DFT results

Formula & Space group & System & Method & Result \\
\hline
CaV$_3$O$_8$ & C2/m & - & PBEsol+DMFT & long-time d-shell moment in the paramagnet (maximum over sites) 0.948 μ_B; maximum equal-time d-shell moment 1.531 μ_B \\
Hf5Al4 & P63/mcm & - & HSE06 & computed band gap 0.00 eV \\
Ni$_3$Co$_4$Ga & P4/mmm & - & PET-OMat-S (machine-learned potential) & shear modulus (VRH average) 70.72 GPa; Young's modulus (Voigt–Reuss–Hill average) 187.2 GPa; c$_{11}$ 298.5 GPa; c$_{12}$ 99.79 GPa; c$_{13}$ 140.0 GPa; c$_{33}$ 233.7 GPa \\
K$_2$MgCl$_2$I$_2$ & I4/mmm & external pressure of 1.5 GPa & HSE06 & absorption edge at α = 10 μm⁻¹ 6.140 eV; R at 589 nm 8.204 %; n at 589 nm 1.803; optical constant k at λ = 589 nm 0.000; n at 193 nm 2.388; optical constant k at λ = 193 nm 0.198 \\